Computed values

(101)-oriented alpha-cristobalite SiO2 with 4.9 Q3 Si-OH surface sites per nm², band of the O-H stretch of weakly hydrogen-bonded OH bonded to Si (the lower in wavenumber of 2 such; 4 modes per cell) at the reacting site before the step O-H* + MoOCl4 → O-MoOCl3* + HCl, 1.6 nm² cell; r2SCAN+rVV10 (remark: such values missed their lab check in r2SCAN+rVV10); intensity-weighted harmonic frequency ΣI_iω_i/ΣI_i: 3696 1/cm; harmonic wavenumber after deuteration (H → D): 2692 1/cm